Computed values

With r2SCAN, we obtain for a (100) film of CaNiPN (about 7 Å thick (on the ordered crystal's own axes), with Pb for the outermost Ca) a computed band gap Eg of 0.0 eV.
With HSE12s, we obtain for the (100) face of MnPt7Si2 (space group I4/mmm, tetragonal) (3.9 Å thick film) (remark: not the ground state) a computed band gap Eg of 0.0 eV.
Calculations on ScAu2AgGa2 (space group P-3m1, trigonal) with r²SCAN+SOC yield a computed band gap Eg of 0.0 eV.
Calculations on the (010) face of PtNi2Cu3 (space group Cm, monoclinic) (6.5 Å thick film) with HSE06 yield a computed band gap Eg of 0.0 eV.
With BEEF-vdW, we obtain for Sn4BiAs2 (space group C2/m, monoclinic) a computed band gap Eg of 0.0 eV.
Calculations on the (100) face of Cs2NbCl4I2 (space group I4/mmm, tetragonal) (3.9 Å thick film) with HSE06 yield a computed band gap Eg of 0.0 eV.
With r²SCAN+rVV10, we obtain for the (11-20) face of SrMnTeO6 (space group P312, trigonal) (10.2 Å thick film) a computed band gap Eg of 1.4 eV.
With optPBE-vdW, we obtain for a 2D sheet of TiSn2TaS8 (space group P2/m, monoclinic) (1L) a computed band gap Eg of 0.0 eV.
With HSE06, we obtain for Ba2NiH4 (space group I4/mmm) a computed band gap Eg of 1.2 eV.
Calculations on the (10-10) face of ScZn2 (space group P63/mmc, hexagonal) (4.5 Å thick film) with r2SCAN yield a computed band gap Eg of 0.0 eV.
With HSE06, we obtain for Ba4CuAgAu8Sb6 (space group I-42m, tetragonal) a computed band gap Eg of 0.0 eV.
With HSE06, we obtain for the (10-10) face of CoSn8 (space group P-62m, hexagonal) (20.8 Å thick film) a computed band gap Eg of 0.0 eV.